At the PBE0-D3(BJ)//ωB97X-D3(BJ) level, the gas-phase dissociation [Al(NMe2)3]2 → Al(NMe2)3 + Al(NMe2)3 (remark: not checked against measurements) shows a bond dissociation energy at 0 K of 2.05 eV.
At the PBE0-D3(BJ)//ωB97X-D3(BJ) level, the gas-phase dissociation Sn(OMe)4 → Sn(OMe)3 + OCH3 (remark: not checked against measurements) shows a bond dissociation energy at 0 K of 2.83 eV.